Relaxed structures from a DFT study of interstitial Li at the threading edge (a-type) dislocation in SiC (P63mc)

They can include metastable forms and reference structures, such as a clean host or a free molecule. Learned potentials proposed many of the starting structures, and made any amorphous part.

The defect in the dipole's cell (C240LiSi240, net moment 1 μB), relaxed in r2SCAN:
481
Lattice="13.9724 -16.1839 0.0157 16.7774 16.1839 -0.0009 0 0 10.0766" pbc="T T T"
Si 14.796 -13.966 0.018
Si 13.465 -11.271 0.016
Si 16.598 -11.308 0.015
Si 10.397 -11.246 0.02
Si 8.986 -8.575 0.014
Si 12.023 -8.596 0.012
Si 7.481 -5.974 0.009
Si 10.498 -5.943 0.009
Si 19.749 -5.749 0.015
Si 22.88 -5.748 0.014
Si 3.005 -3.268 0.009
Si 8.902 -3.333 0.01
Si 24.571 -3.061 0.033
Si 21.32 -2.915 0.035
Si 26.484 -0.411 0.032
Si 29.582 -0.443 0.021
Si 19.128 -0.241 0.036
Si 4.037 2.108 0.013
Si 7.647 2.093 0.021
Si 28.464 2.248 0.023
Si 25.431 2.304 0.038
Si 22.536 2.53 0.037
Si 24.169 5.052 0.022
Si 21.177 5.206 0.019
Si 19.645 7.732 0.005
Si 22.721 7.688 0.01
Si 21.197 10.25 0.006
Si 18.167 10.348 0.003
Si 12.042 10.401 0.001
Si 15.13 10.394 0.001
Si 16.805 13.046 0.006
Si 13.739 13.076 0.007
Si 4.805 -0.771 0.078
Si 7.114 -0.804 0.113
Si 23.317 -0.307 0.08
C 16.81 2.43 1.829
C 19.684 2.632 1.821
C 14.821 -13.968 1.908
C 10.399 -11.263 1.904
C 13.475 -11.282 1.907
C 16.614 -11.315 1.912
C 8.983 -8.602 1.893
C 12.024 -8.614 1.899
C 15.107 -8.593 1.904
C 18.227 -8.57 1.909
C 21.328 -8.549 1.91
C 7.48 -6.009 1.88
C 10.498 -5.97 1.89
C 13.525 -5.911 1.896
C 16.616 -5.848 1.898
C 22.896 -5.769 1.909
C 19.754 -5.735 1.915
C 5.956 -3.47 1.853
C 8.908 -3.37 1.885
C 3.02 -3.26 1.891
C 11.852 -3.23 1.893
C 14.886 -3.17 1.89
C 18.019 -3.052 1.892
C 24.606 -3.086 1.925
C 21.379 -2.948 1.935
C 7.302 -0.766 1.936
C 4.676 -0.678 1.928
C 10.036 -0.551 1.882
C 1.829 -0.493 1.88
C 12.969 -0.462 1.877
C 15.965 -0.39 1.854
C 26.51 -0.422 1.916
C 29.577 -0.446 1.907
C 18.922 -0.086 1.908
C 4.09 2.099 1.9
C 7.499 2.054 1.903
C 10.777 2.207 1.887
C 28.478 2.243 1.91
C 13.878 2.293 1.868
C 25.433 2.289 1.919
C 22.512 2.458 1.908
C 5.812 4.811 1.895
C 8.975 4.879 1.899
C 12.102 4.968 1.884
C 15.149 5.046 1.87
C 24.164 5.016 1.896
C 18.142 5.132 1.865
C 21.172 5.149 1.883
C 10.468 7.663 1.892
C 13.558 7.699 1.885
C 16.604 7.728 1.88
C 19.646 7.702 1.88
C 22.718 7.653 1.884
C 21.197 10.221 1.878
C 18.172 10.337 1.885
C 12.051 10.383 1.894
C 15.132 10.38 1.888
C 16.812 13.034 1.892
C 13.756 13.061 1.897
C 23.38 -0.338 1.958
Si 13.181 -14.863 2.538
Si 11.894 -12.169 2.538
Si 15 -12.187 2.53
Si 10.483 -9.501 2.534
Si 13.552 -9.5 2.532
Si 16.661 -9.497 2.529
Si 19.783 -9.514 2.527
Si 8.993 -6.865 2.528
Si 5.943 -6.815 2.527
Si 12.023 -6.844 2.528
Si 15.09 -6.789 2.526
Si 18.211 -6.717 2.529
Si 21.323 -6.687 2.533
Si 7.453 -4.294 2.518
Si 4.447 -4.245 2.518
Si 10.421 -4.218 2.522
Si 13.411 -4.123 2.521
Si 16.51 -4.036 2.521
Si 26.132 -4.01 2.544
Si 19.73 -3.853 2.544
Si 22.958 -3.944 2.545
Si 5.979 -1.769 2.513
Si 8.731 -1.626 2.52
Si 3.188 -1.499 2.537
Si 11.572 -1.443 2.514
Si 14.554 -1.377 2.5
Si 17.597 -1.26 2.48
Si 27.988 -1.347 2.543
Si 5.693 0.982 2.474
Si 9.285 1.168 2.502
Si 2.351 1.256 2.511
Si 12.443 1.313 2.502
Si 26.877 1.347 2.546
Si 15.471 1.389 2.491
Si 18.337 1.634 2.458
Si 4.197 3.913 2.504
Si 7.416 3.89 2.5
Si 10.594 4.011 2.505
Si 13.683 4.085 2.503
Si 25.614 4.059 2.541
Si 16.688 4.182 2.497
Si 22.621 4.206 2.541
Si 19.665 4.311 2.512
Si 8.927 6.715 2.515
Si 12.035 6.771 2.513
Si 15.096 6.815 2.511
Si 24.216 6.755 2.533
Si 18.121 6.856 2.516
Si 21.175 6.858 2.528
Si 19.661 9.423 2.523
Si 10.478 9.484 2.52
Si 13.583 9.483 2.519
Si 16.635 9.478 2.52
Si 15.251 12.15 2.524
Si 18.264 12.085 2.525
Si 17.054 14.808 2.523
Si 24.877 -1.301 2.555
Si 23.847 1.423 2.56
Si 21.707 -1.182 2.744
Si 20.984 1.696 2.666
C 20.173 -0.096 2.812
C 5.958 -1.858 4.33
C 13.221 -14.865 4.437
C 11.916 -12.175 4.433
C 15.018 -12.189 4.431
C 10.491 -9.511 4.425
C 13.562 -9.506 4.428
C 16.668 -9.498 4.432
C 19.786 -9.528 4.436
C 8.996 -6.877 4.412
C 12.023 -6.856 4.419
C 5.942 -6.821 4.407
C 15.088 -6.795 4.426
C 18.214 -6.721 4.436
C 21.326 -6.701 4.441
C 4.441 -4.272 4.391
C 7.455 -4.323 4.394
C 10.418 -4.244 4.406
C 13.392 -4.137 4.416
C 16.499 -4.04 4.425
C 26.162 -4.021 4.445
C 19.742 -3.839 4.449
C 8.76 -1.702 4.401
C 3.232 -1.52 4.412
C 11.537 -1.469 4.41
C 14.524 -1.394 4.398
C 28.057 -1.356 4.438
C 17.6 -1.277 4.359
C 24.997 -1.305 4.444
C 5.64 1.06 4.417
C 9.27 1.171 4.418
C 2.387 1.262 4.422
C 12.416 1.303 4.407
C 26.896 1.345 4.441
C 15.489 1.373 4.391
C 23.794 1.417 4.449
C 18.471 1.615 4.359
C 4.202 3.923 4.414
C 7.409 3.863 4.414
C 10.585 3.999 4.41
C 25.628 4.05 4.435
C 13.677 4.066 4.402
C 16.697 4.153 4.394
C 22.633 4.216 4.415
C 19.693 4.294 4.388
C 8.922 6.699 4.419
C 12.037 6.754 4.413
C 15.1 6.798 4.406
C 18.127 6.837 4.4
C 24.22 6.751 4.419
C 21.175 6.866 4.405
C 19.658 9.415 4.401
C 10.492 9.459 4.425
C 13.595 9.471 4.416
C 16.645 9.467 4.407
C 15.28 12.139 4.416
C 18.283 12.076 4.404
C 17.11 14.794 4.418
C 22.999 -4.003 4.454
C 22.012 -1.3 4.528
Si 19.008 -0.123 4.723
Si 16.622 -11.318 5.045
Si 15.109 -8.599 5.047
Si 18.23 -8.579 5.047
Si 21.329 -8.561 5.048
Si 7.478 -6.026 5.047
Si 10.493 -5.985 5.046
Si 13.517 -5.92 5.043
Si 16.61 -5.852 5.044
Si 19.762 -5.741 5.047
Si 5.953 -3.516 5.048
Si 8.899 -3.423 5.05
Si 3.045 -3.275 5.038
Si 11.825 -3.245 5.039
Si 14.857 -3.175 5.032
Si 18.008 -3.045 5.029
Si 4.792 -0.695 5.004
Si 12.919 -0.477 5.034
Si 15.946 -0.404 5.009
Si 7.497 2.013 5.039
Si 4.091 2.113 5.026
Si 10.766 2.201 5.031
Si 13.883 2.276 5.023
Si 16.901 2.398 5.026
Si 19.936 2.576 5.022
Si 5.812 4.799 5.032
Si 8.97 4.856 5.025
Si 12.102 4.951 5.027
Si 15.158 5.022 5.026
Si 18.162 5.098 5.033
Si 21.173 5.155 5.04
Si 10.475 7.644 5.034
Si 22.716 7.65 5.049
Si 13.566 7.684 5.033
Si 16.613 7.711 5.035
Si 19.644 7.697 5.04
Si 21.194 10.208 5.043
Si 18.182 10.33 5.038
Si 12.068 10.372 5.041
Si 15.149 10.37 5.039
Si 16.846 13.026 5.041
Si 13.796 13.056 5.043
Si 14.85 -13.972 5.054
Si 10.414 -11.272 5.059
Si 13.491 -11.288 5.052
Si 8.987 -8.609 5.052
Si 12.028 -8.622 5.05
Si 22.916 -5.8 5.056
Si 24.643 -3.085 5.057
Si 21.485 -2.988 5.066
Si 7.275 -1.027 5.101
Si 9.97 -0.567 5.06
Si 1.907 -0.501 5.062
Si 29.646 -0.455 5.063
Si 23.512 -0.377 5.06
Si 26.592 -0.43 5.063
Si 28.503 2.237 5.061
Si 25.423 2.286 5.072
Si 22.415 2.5 5.094
Si 24.174 5.012 5.061
Li 21.156 -0.772 6.21
C 19.048 -0.325 6.762
C 14.846 -13.969 6.949
C 10.419 -11.255 6.945
C 13.487 -11.276 6.942
C 16.615 -11.311 6.94
C 8.996 -8.58 6.932
C 12.029 -8.603 6.937
C 15.107 -8.592 6.94
C 18.229 -8.582 6.946
C 21.331 -8.558 6.948
C 7.482 -5.995 6.921
C 10.491 -5.95 6.928
C 13.517 -5.903 6.934
C 16.611 -5.853 6.94
C 19.753 -5.746 6.949
C 5.951 -3.495 6.909
C 8.87 -3.351 6.915
C 3.037 -3.274 6.908
C 11.816 -3.223 6.924
C 14.861 -3.169 6.925
C 17.996 -3.075 6.933
C 5.131 -0.781 6.878
C 6.774 -0.808 6.89
C 9.813 -0.553 6.937
C 2.028 -0.507 6.944
C 12.885 -0.472 6.921
C 15.941 -0.422 6.897
C 4.095 2.114 6.929
C 7.585 2.086 6.935
C 10.805 2.222 6.926
C 28.515 2.242 6.949
C 13.894 2.285 6.911
C 16.892 2.358 6.903
C 19.758 2.596 6.904
C 22.618 2.569 6.947
C 5.824 4.791 6.933
C 8.995 4.892 6.921
C 12.115 4.976 6.919
C 15.171 5.029 6.912
C 18.161 5.126 6.908
C 24.193 5.058 6.938
C 21.176 5.188 6.911
C 10.47 7.671 6.93
C 13.567 7.7 6.924
C 16.612 7.73 6.917
C 19.642 7.721 6.915
C 22.719 7.679 6.923
C 21.192 10.23 6.916
C 18.177 10.345 6.918
C 12.053 10.389 6.935
C 15.142 10.386 6.926
C 16.842 13.036 6.925
C 13.775 13.064 6.933
C 22.88 -5.751 6.96
C 24.602 -3.073 6.96
C 21.323 -2.889 6.98
C 29.668 -0.451 6.952
C 26.588 -0.423 6.957
C 23.541 -0.342 6.957
C 25.485 2.294 6.956
Si 4.577 -2.489 7.549
Si 16.331 -2.204 7.547
Si 14.315 0.508 7.543
Si 17.348 0.581 7.493
Si 12.29 3.185 7.547
Si 15.334 3.25 7.538
Si 18.258 3.397 7.54
Si 13.618 5.912 7.549
Si 13.334 -13.054 7.577
Si 16.506 -13.114 7.574
Si 11.973 -10.375 7.574
Si 15.068 -10.395 7.57
Si 18.22 -10.437 7.569
Si 8.951 -10.313 7.579
Si 7.484 -7.708 7.57
Si 10.513 -7.706 7.57
Si 13.558 -7.695 7.567
Si 16.655 -7.676 7.566
Si 19.773 -7.619 7.569
Si 5.954 -5.178 7.567
Si 8.96 -5.096 7.57
Si 11.965 -5.008 7.563
Si 15.02 -4.969 7.56
Si 18.131 -4.894 7.56
Si 24.488 -4.876 7.577
Si 21.312 -4.786 7.586
Si 7.342 -2.546 7.571
Si 10.248 -2.333 7.563
Si 13.259 -2.261 7.554
Si 26.253 -2.196 7.582
Si 19.484 -2.089 7.564
Si 23.103 -2.099 7.615
Si 3.75 0.34 7.57
Si 8.092 0.335 7.585
Si 0.549 0.444 7.567
Si 11.244 0.446 7.561
Si 25.147 0.529 7.602
Si 28.195 0.474 7.585
Si 20.102 0.93 7.564
Si 22.359 0.887 7.609
Si 5.832 2.923 7.57
Si 9.129 3.086 7.554
Si 27.046 3.164 7.583
Si 24.117 3.335 7.596
Si 21.189 3.505 7.59
Si 7.385 5.766 7.553
Si 10.523 5.852 7.551
Si 16.642 5.978 7.55
Si 19.653 6.008 7.562
Si 22.708 5.969 7.574
Si 21.183 8.52 7.564
Si 8.903 8.583 7.559
Si 12.02 8.59 7.556
Si 15.095 8.614 7.555
Si 18.137 8.602 7.558
Si 19.723 11.166 7.559
Si 13.63 11.284 7.56
Si 16.698 11.268 7.559
Si 18.418 13.905 7.56
Si 15.374 13.96 7.562
C 7.486 -7.694 9.449
C 5.958 -5.148 9.438
C 4.52 -2.475 9.432
C 7.399 -2.504 9.436
C 16.381 -2.19 9.449
C 3.56 0.367 9.438
C 8.289 0.373 9.441
C 11.348 0.469 9.443
C 14.395 0.526 9.432
C 17.458 0.598 9.405
C 20.4 0.896 9.445
C 12.323 3.203 9.445
C 15.36 3.274 9.42
C 18.285 3.405 9.404
C 21.191 3.54 9.44
C 13.625 5.927 9.443
C 16.649 5.987 9.434
C 19.656 6.022 9.438
C 22.711 5.982 9.448
C 21.189 8.53 9.445
C 15.09 8.623 9.448
C 18.132 8.609 9.445
C 19.71 11.171 9.449
C 14.423 -15.728 9.467
C 16.476 -13.105 9.477
C 13.296 -13.045 9.473
C 11.957 -10.368 9.467
C 15.057 -10.388 9.472
C 18.219 -10.438 9.476
C 8.935 -10.312 9.46
C 10.513 -7.699 9.458
C 13.558 -7.685 9.464
C 16.658 -7.669 9.469
C 19.771 -7.609 9.476
C 22.874 -7.594 9.477
C 8.977 -5.079 9.452
C 11.98 -4.992 9.458
C 15.037 -4.957 9.459
C 18.146 -4.879 9.464
C 24.471 -4.865 9.478
C 21.309 -4.781 9.489
C 10.298 -2.309 9.451
C 13.308 -2.244 9.451
C 26.198 -2.191 9.482
C 19.562 -2.051 9.488
C 23.019 -2.095 9.507
C 25.007 0.542 9.496
C 28.109 0.484 9.476
C 22.023 0.852 9.468
C 5.836 2.881 9.467
C 9.159 3.102 9.461
C 27.005 3.175 9.472
C 24.07 3.322 9.47
C 7.385 5.768 9.461
C 10.531 5.864 9.455
C 12.015 8.601 9.454
C 13.61 11.294 9.456
C 16.681 11.277 9.452
C 18.367 13.916 9.451
C 15.324 13.967 9.457
Si 16.018 -0.39 10.046
Si 16.925 2.386 10.031
Si 15.102 -8.585 10.086
Si 18.226 -8.578 10.087
Si 21.329 -8.55 10.089
Si 13.527 -5.891 10.082
Si 16.62 -5.842 10.079
Si 5.952 -3.432 10.067
Si 11.852 -3.204 10.082
Si 14.896 -3.152 10.074
Si 18.031 -3.057 10.077
Si 1.897 -0.497 10.074
Si 9.95 -0.528 10.08
Si 12.966 -0.451 10.069
Si 10.853 2.235 10.072
Si 13.937 2.304 10.058
Si 19.797 2.588 10.062
Si 5.823 4.789 10.072
Si 9.008 4.906 10.075
Si 12.131 4.99 10.068
Si 15.183 5.046 10.061
Si 18.175 5.13 10.068
Si 10.474 7.681 10.073
Si 13.568 7.711 10.071
Si 16.613 7.735 10.074

The defect in the dipole's cell (C240LiSi240, charge -3), relaxed in r2SCAN:
481
Lattice="13.9724 -16.1839 0.0157 16.7774 16.1839 -0.0009 0 0 10.0766" pbc="T T T"
Si 7.481 -5.973 0.01
Si 10.501 -5.936 0.008
Si 19.751 -5.753 0.014
Si 3.008 -3.269 0.01
Si 8.9 -3.334 0.019
Si 11.845 -3.196 0.01
Si 14.891 -3.141 0.009
Si 18.031 -3.047 0.02
Si 24.556 -3.039 0.022
Si 9.939 -0.525 0.01
Si 16.005 -0.381 0.021
Si 26.508 -0.392 0.015
Si 7.644 2.085 0.025
Si 21.185 5.187 0.011
Si 19.649 7.722 0.006
Si 22.725 7.682 0.006
Si 21.198 10.247 0.007
Si 18.168 10.344 0.003
Si 16.808 13.048 0
Si 21.306 -2.949 0.059
Si 4.813 -0.773 0.076
Si 7.119 -0.813 0.121
Si 19.153 -0.267 0.098
Si 23.369 -0.276 0.071
C 14.841 -13.962 1.892
C 13.496 -11.269 1.893
C 16.618 -11.311 1.901
C 10.438 -11.233 1.886
C 8.998 -8.585 1.885
C 12.038 -8.599 1.891
C 15.111 -8.588 1.897
C 18.221 -8.583 1.902
C 21.327 -8.556 1.903
C 7.479 -6.005 1.882
C 10.502 -5.963 1.89
C 13.524 -5.905 1.895
C 16.608 -5.853 1.898
C 19.729 -5.775 1.912
C 22.901 -5.78 1.904
C 5.954 -3.462 1.866
C 8.909 -3.372 1.891
C 3.021 -3.263 1.891
C 11.846 -3.227 1.898
C 14.873 -3.167 1.902
C 17.998 -3.064 1.912
C 21.32 -3.129 1.874
C 24.596 -3.067 1.91
C 7.31 -0.771 1.935
C 4.679 -0.676 1.924
C 10.03 -0.55 1.885
C 1.843 -0.492 1.873
C 12.95 -0.457 1.888
C 15.933 -0.392 1.902
C 26.586 -0.404 1.896
C 29.613 -0.441 1.893
C 23.62 -0.196 1.864
C 18.852 -0.13 1.904
C 4.082 2.108 1.881
C 7.494 2.053 1.904
C 10.773 2.214 1.882
C 13.872 2.3 1.884
C 25.53 2.349 1.879
C 28.528 2.261 1.886
C 16.838 2.412 1.875
C 22.626 2.521 1.854
C 19.732 2.575 1.852
C 5.811 4.807 1.888
C 8.971 4.878 1.896
C 12.1 4.972 1.888
C 15.152 5.042 1.884
C 24.202 5.045 1.877
C 18.153 5.111 1.879
C 21.182 5.139 1.882
C 10.468 7.661 1.889
C 13.558 7.701 1.886
C 16.608 7.719 1.884
C 19.648 7.695 1.883
C 22.721 7.653 1.881
C 21.197 10.221 1.88
C 18.174 10.331 1.885
C 12.049 10.389 1.886
C 15.135 10.377 1.885
C 16.817 13.031 1.887
C 13.763 13.063 1.887
Li 21.851 -1.184 2.382
Si 13.213 -14.857 2.521
Si 11.922 -12.156 2.52
Si 15.014 -12.182 2.519
Si 10.501 -9.482 2.523
Si 13.563 -9.491 2.523
Si 16.664 -9.496 2.521
Si 19.784 -9.518 2.521
Si 8.997 -6.853 2.527
Si 5.944 -6.815 2.526
Si 12.027 -6.834 2.526
Si 15.09 -6.785 2.524
Si 18.206 -6.729 2.522
Si 21.317 -6.684 2.521
Si 7.452 -4.287 2.526
Si 4.451 -4.242 2.525
Si 10.418 -4.213 2.531
Si 13.404 -4.118 2.526
Si 16.504 -4.038 2.526
Si 26.113 -3.995 2.529
Si 19.745 -3.865 2.523
Si 22.891 -3.912 2.521
Si 5.988 -1.752 2.538
Si 8.73 -1.627 2.541
Si 3.199 -1.499 2.537
Si 11.558 -1.439 2.523
Si 14.529 -1.375 2.523
Si 17.61 -1.269 2.532
Si 24.909 -1.262 2.517
Si 28.023 -1.341 2.524
Si 5.649 0.995 2.479
Si 9.291 1.17 2.504
Si 2.36 1.259 2.502
Si 12.433 1.318 2.512
Si 15.465 1.388 2.518
Si 26.937 1.364 2.516
Si 18.38 1.546 2.505
Si 23.975 1.462 2.499
Si 21.161 1.658 2.526
Si 4.198 3.918 2.497
Si 7.413 3.881 2.507
Si 10.588 4.014 2.506
Si 13.677 4.087 2.514
Si 25.662 4.09 2.516
Si 16.692 4.163 2.517
Si 22.667 4.227 2.52
Si 19.682 4.274 2.518
Si 8.923 6.714 2.51
Si 12.03 6.774 2.513
Si 15.094 6.812 2.518
Si 18.126 6.841 2.521
Si 21.18 6.846 2.526
Si 24.234 6.77 2.522
Si 19.664 9.418 2.525
Si 10.468 9.49 2.509
Si 13.577 9.489 2.515
Si 16.636 9.473 2.52
Si 15.251 12.15 2.517
Si 18.267 12.081 2.523
Si 17.074 14.807 2.514
Si 20.793 -0.06 4.291
C 13.253 -14.862 4.421
C 11.94 -12.164 4.416
C 15.028 -12.183 4.419
C 10.505 -9.494 4.415
C 13.568 -9.498 4.419
C 16.666 -9.491 4.424
C 19.786 -9.528 4.43
C 8.997 -6.866 4.41
C 12.024 -6.851 4.417
C 5.941 -6.825 4.406
C 15.081 -6.795 4.424
C 18.206 -6.722 4.43
C 21.321 -6.689 4.432
C 4.453 -4.262 4.396
C 7.451 -4.319 4.399
C 10.414 -4.246 4.412
C 13.381 -4.14 4.42
C 16.475 -4.055 4.431
C 22.987 -3.963 4.445
C 26.166 -4.021 4.431
C 19.72 -3.821 4.442
C 5.994 -1.814 4.354
C 8.762 -1.717 4.41
C 3.24 -1.522 4.41
C 11.524 -1.472 4.415
C 14.464 -1.403 4.418
C 28.084 -1.358 4.421
C 17.474 -1.305 4.425
C 25.036 -1.312 4.418
C 5.536 1.084 4.403
C 9.314 1.191 4.402
C 2.377 1.266 4.411
C 12.39 1.307 4.417
C 15.403 1.373 4.42
C 23.992 1.435 4.406
C 26.983 1.353 4.414
C 18.292 1.589 4.417
C 21.143 1.739 4.389
C 7.401 3.833 4.415
C 4.193 3.935 4.406
C 10.578 4.01 4.41
C 13.657 4.075 4.414
C 25.669 4.073 4.412
C 16.666 4.165 4.415
C 22.675 4.226 4.401
C 19.66 4.289 4.399
C 8.916 6.7 4.414
C 12.03 6.765 4.414
C 15.091 6.806 4.413
C 18.119 6.842 4.406
C 21.177 6.842 4.404
C 24.236 6.767 4.408
C 19.665 9.41 4.403
C 10.485 9.471 4.416
C 13.594 9.476 4.413
C 16.645 9.467 4.408
C 15.285 12.137 4.409
C 18.288 12.07 4.403
C 17.123 14.79 4.409
C 22.024 -1.238 4.553
Si 14.859 -13.97 5.041
Si 10.44 -11.256 5.042
Si 13.506 -11.28 5.04
Si 16.627 -11.308 5.035
Si 8.997 -8.596 5.045
Si 12.038 -8.612 5.043
Si 15.112 -8.592 5.041
Si 18.232 -8.574 5.04
Si 21.326 -8.551 5.04
Si 7.475 -6.018 5.047
Si 10.495 -5.978 5.047
Si 13.515 -5.915 5.044
Si 16.604 -5.855 5.044
Si 22.909 -5.767 5.042
Si 19.754 -5.722 5.038
Si 3.051 -3.272 5.037
Si 11.816 -3.242 5.043
Si 14.841 -3.177 5.042
Si 17.976 -3.059 5.048
Si 24.648 -3.078 5.039
Si 4.798 -0.679 5.007
Si 12.886 -0.473 5.047
Si 29.662 -0.453 5.049
Si 15.86 -0.412 5.047
Si 23.58 -0.353 5.026
Si 26.621 -0.426 5.038
Si 7.492 1.885 5.027
Si 4.066 2.123 5.012
Si 10.761 2.209 5.026
Si 28.546 2.242 5.041
Si 13.84 2.279 5.041
Si 25.527 2.294 5.04
Si 22.637 2.486 5.042
Si 5.819 4.787 5.022
Si 8.951 4.843 5.019
Si 12.086 4.962 5.031
Si 15.137 5.032 5.039
Si 24.204 5.029 5.041
Si 18.141 5.105 5.042
Si 21.18 5.115 5.035
Si 22.717 7.641 5.043
Si 10.464 7.655 5.028
Si 13.558 7.693 5.034
Si 16.608 7.714 5.039
Si 19.649 7.686 5.041
Si 21.2 10.215 5.044
Si 18.186 10.326 5.038
Si 12.062 10.379 5.032
Si 15.148 10.372 5.036
Si 16.851 13.024 5.035
Si 13.798 13.058 5.03
Si 5.965 -3.474 5.051
Si 8.894 -3.409 5.053
Si 21.466 -2.927 5.058
Si 7.316 -0.882 5.103
Si 9.959 -0.568 5.053
Si 1.917 -0.5 5.053
Si 18.705 -0.126 5.071
Si 16.792 2.402 5.058
Si 19.696 2.575 5.051
C 14.859 -13.964 6.936
C 13.501 -11.267 6.93
C 16.62 -11.306 6.931
C 10.441 -11.239 6.927
C 9.003 -8.575 6.925
C 12.037 -8.593 6.93
C 15.11 -8.585 6.934
C 18.228 -8.582 6.939
C 21.328 -8.555 6.94
C 7.48 -5.997 6.922
C 10.49 -5.946 6.928
C 13.516 -5.897 6.934
C 16.607 -5.852 6.942
C 19.742 -5.75 6.938
C 22.881 -5.746 6.943
C 5.944 -3.501 6.913
C 8.86 -3.351 6.923
C 3.034 -3.281 6.908
C 11.807 -3.219 6.928
C 14.851 -3.165 6.935
C 17.987 -3.073 6.948
C 24.599 -3.061 6.945
C 5.115 -0.792 6.89
C 6.756 -0.842 6.944
C 9.793 -0.552 6.938
C 2.032 -0.508 6.936
C 12.852 -0.464 6.934
C 15.877 -0.407 6.936
C 26.619 -0.413 6.929
C 29.685 -0.447 6.938
C 18.859 -0.3 6.946
C 23.591 -0.324 6.925
C 4.089 2.115 6.921
C 7.574 2.068 6.932
C 10.791 2.228 6.926
C 13.866 2.296 6.932
C 25.529 2.315 6.923
C 28.544 2.253 6.93
C 16.85 2.367 6.942
C 22.632 2.545 6.902
C 19.739 2.575 6.912
C 5.823 4.789 6.925
C 8.986 4.89 6.917
C 12.104 4.984 6.924
C 15.157 5.036 6.928
C 18.155 5.116 6.921
C 24.207 5.059 6.92
C 21.18 5.171 6.904
C 10.465 7.675 6.925
C 13.562 7.705 6.926
C 16.609 7.726 6.922
C 19.644 7.709 6.917
C 22.721 7.671 6.919
C 21.192 10.223 6.917
C 18.178 10.337 6.918
C 12.05 10.396 6.928
C 15.142 10.386 6.924
C 16.844 13.034 6.919
C 13.778 13.069 6.922
C 21.31 -2.891 6.97
Si 22.337 0.834 7.546
Si 9.111 3.076 7.544
Si 7.382 5.766 7.545
Si 10.511 5.855 7.549
Si 16.514 -13.11 7.563
Si 13.353 -13.046 7.562
Si 11.989 -10.364 7.562
Si 15.079 -10.387 7.56
Si 18.225 -10.436 7.559
Si 8.963 -10.311 7.564
Si 7.486 -7.71 7.566
Si 10.519 -7.699 7.565
Si 13.564 -7.686 7.563
Si 16.659 -7.67 7.562
Si 19.771 -7.612 7.56
Si 22.871 -7.59 7.566
Si 5.952 -5.176 7.567
Si 8.957 -5.089 7.571
Si 11.962 -5 7.563
Si 15.02 -4.962 7.563
Si 18.132 -4.886 7.565
Si 24.479 -4.86 7.567
Si 21.306 -4.782 7.568
Si 4.574 -2.49 7.55
Si 7.326 -2.538 7.58
Si 10.234 -2.328 7.564
Si 13.248 -2.253 7.561
Si 16.321 -2.193 7.567
Si 26.249 -2.184 7.567
Si 19.493 -2.063 7.578
Si 23.071 -2.071 7.587
Si 3.753 0.337 7.563
Si 8.059 0.32 7.591
Si 0.56 0.447 7.556
Si 11.217 0.449 7.564
Si 14.277 0.513 7.568
Si 25.179 0.548 7.569
Si 28.213 0.483 7.566
Si 17.272 0.589 7.597
Si 20.096 0.873 7.559
Si 5.836 2.914 7.555
Si 12.271 3.19 7.556
Si 27.075 3.179 7.562
Si 15.311 3.256 7.569
Si 24.133 3.323 7.561
Si 18.245 3.38 7.569
Si 21.194 3.472 7.556
Si 13.607 5.918 7.556
Si 16.637 5.973 7.561
Si 19.657 5.99 7.562
Si 22.713 5.955 7.563
Si 21.185 8.512 7.562
Si 12.012 8.598 7.553
Si 15.092 8.615 7.557
Si 18.138 8.594 7.559
Si 19.724 11.162 7.559
Si 13.626 11.29 7.553
Si 16.699 11.266 7.555
Si 18.42 13.904 7.555
Si 15.376 13.964 7.552
C 8.955 -10.301 9.446
C 7.489 -7.694 9.446
C 5.957 -5.149 9.442
C 4.521 -2.48 9.435
C 7.399 -2.517 9.449
C 3.566 0.368 9.434
C 8.286 0.369 9.448
C 11.333 0.474 9.446
C 25.067 0.577 9.44
C 20.407 0.881 9.447
C 22.049 0.856 9.435
C 27.048 3.199 9.445
C 15.352 3.28 9.45
C 24.105 3.335 9.43
C 18.289 3.391 9.434
C 21.2 3.526 9.421
C 16.65 5.981 9.446
C 19.66 6.012 9.441
C 22.718 5.977 9.44
C 21.19 8.526 9.445
C 15.091 8.622 9.449
C 18.135 8.603 9.447
C 19.71 11.167 9.449
C 13.611 11.298 9.45
C 16.683 11.275 9.449
C 18.372 13.915 9.447
C 15.332 13.972 9.447
C 14.441 -15.722 9.455
C 16.483 -13.099 9.464
C 13.322 -13.032 9.456
C 11.979 -10.352 9.454
C 15.069 -10.378 9.461
C 18.222 -10.439 9.467
C 10.522 -7.692 9.453
C 13.566 -7.675 9.459
C 16.661 -7.666 9.465
C 19.767 -7.616 9.467
C 8.978 -5.08 9.454
C 11.98 -4.986 9.459
C 15.036 -4.949 9.462
C 18.142 -4.878 9.469
C 24.467 -4.857 9.468
C 21.304 -4.812 9.451
C 10.292 -2.307 9.455
C 13.3 -2.237 9.459
C 16.371 -2.178 9.469
C 26.207 -2.177 9.467
C 19.557 -2.065 9.499
C 23.019 -2.078 9.495
C 14.372 0.536 9.456
C 28.142 0.499 9.456
C 17.417 0.622 9.467
C 5.834 2.879 9.457
C 9.149 3.101 9.457
C 12.313 3.21 9.452
C 7.383 5.766 9.454
C 10.525 5.866 9.453
C 13.621 5.931 9.451
C 8.901 8.588 9.452
C 12.012 8.605 9.452
Si 14.814 -13.959 10.08
Si 13.483 -11.26 10.08
Si 16.607 -11.304 10.081
Si 10.423 -11.231 10.08
Si 8.996 -8.568 10.083
Si 12.035 -8.584 10.081
Si 15.11 -8.577 10.08
Si 18.23 -8.579 10.081
Si 21.328 -8.549 10.082
Si 13.53 -5.881 10.082
Si 16.623 -5.835 10.082
Si 22.87 -5.743 10.086
Si 5.953 -3.431 10.08
Si 1.91 -0.494 10.067
Si 12.948 -0.443 10.082
Si 29.601 -0.435 10.085
Si 4.041 2.111 10.075
Si 10.843 2.239 10.072
Si 13.925 2.309 10.076
Si 25.477 2.323 10.078
Si 28.495 2.261 10.078
Si 16.921 2.38 10.079
Si 22.577 2.533 10.07
Si 19.813 2.56 10.072
Si 5.825 4.786 10.065
Si 9.002 4.903 10.072
Si 12.123 4.993 10.072
Si 15.178 5.046 10.076
Si 18.18 5.116 10.08
Si 24.19 5.056 10.079
Si 10.468 7.683 10.07
Si 13.562 7.716 10.073
Si 16.613 7.73 10.078
Si 12.032 10.411 10.071
Si 15.127 10.396 10.074
Si 13.737 13.085 10.074
